| compound | space group | case | functional | computed lowest direct band-gap energy E_dir [eV] |
|---|---|---|---|---|
| MgCd7SSe7 | P3m1 | -1% biaxial strain in the (0001) plane | DD-PBE0 | 1.779 |
| Cd2Hg2MgTe5 | R3m | +2% biaxial strain parallel to (0001), zero out-of-plane strain | HSE06 | 0.709 |